Computed values

Crystal, Case, Method, Remark, C_Q(¹⁷O) [MHz]
amorphous InGaZnO4 generated with a cooling rate of 270 K/ps, "O atom (bonded to 2 In and 1 Zn; 3.73 Å from the defect) at an O vacancy (charge 0; the missing O was bonded to 2 In and 1 Zn; nearest metals Zn at 1.7 Å, In at 1.8 Å, In at 2.3 Å, Ga at 3.2 Å and Ga at 3.2 Å)", HSE06 on r2SCAN geometries, such values missed their lab check; a learned potential made the glass, 3.82